First-principles data

When Zr-doped monoclinic HfO<sub>2</sub> (space group P21/c), 50% of cation sites, with the dopants filling adjacent cation planes one after another normal to the b axis of the polar phase (stress-free, Hf16Zr16O64 cell) is calculated with r2SCAN+rVV10, the mean Bader charge of Zr is 2.69 e, the mean Bader charge of Hf is 2.72 e and the mean Bader charge of O is -1.35 e. When an O atom (bonded to 1 In, 1 Ga and 1 Zn; 2.98 Å from the defect) at an O vacancy (charge +2; the missing O was bonded to 3 Ga; nearest metals Ga at 2.3 Å, Ga at 2.6 Å, Ga at 2.8 Å, Ga at 2.8 Å and Zn at 2.9 Å) in amorphous In-Ga-Zn-O (In:Ga:Zn = 1:3:2) is calculated with HSE06 on r2SCAN geometries (remark: such values missed their lab check; a learned potential made the glass), the quadrupole coupling C_Q of ¹⁷O is 5.56 MHz. When gaseous Mo(PF3) (name: (trifluorophosphine)molybdenum) is calculated with ωB97M-V//ωB97X-D3(BJ) (remark: a ground state's spin is unsure), the Mo 4d share of the orbital emptied by vertical ionization is 75 %, the P 3p share of the orbital emptied by vertical ionization is 14 %, the F 2p share of the orbital emptied by vertical ionization is 6 % and the root-mean-square radius of the orbital emptied by vertical ionization is 1.5 Å. When a free pair of neutral sodium atoms (lowest electronic state found, spin-unrestricted) is calculated with scalar-relativistic r2SCAN (remark: spin-contaminated, so the true ground state's may differ), the net number of unpaired spins (0.1 Å apart) is 2. We ran PBE0-D3(BJ)/SMD//B3LYP-D4 on Si–Si bond cleavage in the SiGe cluster model SiH<sub>2</sub>(OH)-Si(SiH<sub>3</sub>)(GeH<sub>3</sub>)<sub>2</sub> by OH⁻ in aqueous solution (3 further explicit waters, etchant at 1 mol/L, direct path with no adduct) (remark: this method missed its lab check) and found that its Gibbs energy of the reactant complex relative to the separated reactants (25 °C) is -14.1 kJ/mol, its Gibbs energy of the first transition state relative to the separated reactants (Si-O forms, Si-Si breaks and H transfer, 25 °C) is 58.8 kJ/mol, its Gibbs energy of the intermediate relative to the separated reactants (with the bond broken and a new group on the center, 25 °C) is -32.3 kJ/mol, its Gibbs energy of the second transition state relative to the separated reactants (H transfer, 25 °C) is -14.4 kJ/mol and its Gibbs energy of the product complex relative to the separated reactants (25 °C) is -71.9 kJ/mol. We ran rev-vdW-DF2 on the reaction CHCHC(O)CHC* + O* → CCHC(O)CHC* + OH* on the Ru(0001) surface (remark: not checked against measurements) and found that its reaction energy (each species adsorbed separately) is 0.45 eV. We ran RPBE on rescaled r2SCAN geometries on a freestanding 1.18 nm (111) film of Mo [Im-3m] (13 atomic layers) and found that its density of states at the Fermi level is 0.710 states/(eV atom). We ran DFT-r2SCAN on an O atom (bonded to 3 In and 1 Ga; to 2 In and 1 Ga without the defect; 2.97 Å from the defect) at an O vacancy holding two H (charge +2; as one H on metal and a hydroxyl; the missing O was bonded to 1 In, 1 Ga and 1 Zn; nearest metals Zn at 1.7 Å, Ga at 2.0 Å, In at 2.8 Å, Zn at 3.3 Å and Zn at 3.3 Å) in amorphous In-Ga-Zn-O (In:Ga:Zn = 5:1:6) (remark: such values missed their lab check; a learned potential made the glass) and found that its quadrupole coupling C_Q of ¹⁷O is -4.17 MHz and its field-gradient asymmetry η is 0.67. We ran rev-vdW-DF2 on H_ad on free-standing puckered single-layer SnSe and found that its most stable charge with Fermi level in mid gap is 0.00 e. When CH<sub>3</sub>I(ads) on nitrogen-terminated ε-TaN(10-11) is calculated with RPBE//rev-vdW-DF2 (remark: the same calculation in rev-vdW-DF2 missed its lab check on binding energies), the harmonic free energy of adsorption at 10 Pa (200 °C) is 0.36 eV, the harmonic free energy of adsorption at 10 Pa (300 °C) is 0.58 eV and the harmonic free energy of adsorption at 10 Pa (400 °C) is 0.80 eV. When the gas-phase reaction HfCp2Cl2 → HfCpCl2 + Cp is calculated with PBE0-D3(BJ) (remark: not checked against measurements), the bond dissociation enthalpy at 298 K is 374.1 kJ/mol and the reaction entropy at 298 K and 1 bar is 222 J/(mol K). When the reaction Rh(C2H4)* → Rh* + C2H4* on Si-terminated MnP-type RhSi(011) (axes b < a < c) is calculated with RPBE//rev-vdW-DF2 (remark: this method puts whole depositions too far uphill), the reaction energy (each species adsorbed separately) is 0.50 eV. We ran transition-state theory on RPBE with r2SCAN+rVV10's prefactor on Ag_1 on Cu(111) (remark: the same calculation in r2SCAN+rVV10 missed its lab check on barriers; only a scale, as the barrier is under 3 kT) and found that its rate per path of hopping in the easiest direction (25 °C) is 2.9e+11 s⁻¹, its rate per path of hopping in the easiest direction (100 °C) is 3.9e+11 s⁻¹, its rate per path of hopping in the easiest direction (250 °C) is 5.4e+11 s⁻¹ and its rate per path of hopping in the easiest direction (400 °C) is 6.5e+11 s⁻¹. When PbTiO<sub>3</sub> perovskite ((001) film at +2% biaxial strain, space group Amm2, pseudocubic axes a ≤ b, single domain at 0 K and fixed strain) is calculated with DFT (LDA) (remark: the same calculation in r2SCAN+rVV10 missed its lab check; the cell is polar, so this may be a frozen ferroelectric's response), the mean static permittivity is 189, the static permittivity normal to the film is 156, the static permittivity along a is 205, the static permittivity along b is 206 and the static permittivity along c is 156. When rutile TiO<sub>2</sub> with 1 Ti replaced by Al and 1 O by Cl in a supercell of 16 formula units (lowest arrangement found, stress-free, space group Cm, the ideal rutile cell's axes a ≤ b) is calculated with DFT (LDA) (remark: not checked against measurements; the rutile cell can't hold a distortion that may lower it), the lattice constant a is 4.580 Å, the lattice constant b is 4.580 Å, the lattice constant c is 2.925 Å, the volume per formula unit is 30.67 Å³ and the largest deviation of a cell angle from 90° is 1.5 degrees. When a silicon–oxygen defect pair (Si<sub>Al</sub>–O<sub>N</sub>) in wurtzite AlN (charge 0, atom: Si with 3 N at 1.83 to 1.86 Å, part of the defect) is calculated with PBEsol ΔSCF on r2SCAN geometries (remark: such values missed their lab check; the frozen core may make Si's shifts 10 to 20% too large), the core-level Si 2p binding-energy shift (relative to Si on Al's site at charge +1) is -2.12 eV.